Computed values

## Ba2HgTeF4 in P3m1
HSE06 with spin-orbit coupling results
overall single-axis fraction of the CBM spin texture (HSE06): 50 %
offset of the smallest direct gap above the band gap from the HSE06 hybrid functional with spin-orbit interaction: 0.00 eV
HSE06 VBM valley splitting: 0.000 meV

## Ag4PbSI4 in P3m1
HSE06 with spin-orbit coupling results
overall single-axis fraction of the CBM spin texture (HSE06): 50 %
offset of the smallest direct gap above the band gap from the HSE06 hybrid functional with spin-orbit interaction: 0.03 eV
HSE06 VBM valley splitting: 0.000 meV

## BaPH in R3m
HSE06 with spin-orbit coupling results
overall single-axis fraction of the CBM spin texture (HSE06): 38 %
offset of the smallest direct gap above the band gap from the HSE06 hybrid functional with spin-orbit interaction: 0.48 eV
HSE06 VBM valley splitting: 0.000 meV

## Rb2TlBiO3 in R3m
HSE06 with spin-orbit coupling results
overall single-axis fraction of the CBM spin texture (HSE06): 50 %
offset of the smallest direct gap above the band gap from the HSE06 hybrid functional with spin-orbit interaction: 0.00 eV
HSE06-calculated overall uniaxial share of spin polarisation at the valence band edge: 50 %
HSE06 VBM valley splitting: 0.000 meV

## Rb2Zn3Te4 in C222
HSE06 with spin-orbit coupling results
overall single-axis fraction of the CBM spin texture (HSE06): 52 %
offset of the smallest direct gap above the band gap from the HSE06 hybrid functional with spin-orbit interaction: 0.00 eV
HSE06 VBM valley splitting: 0.000 meV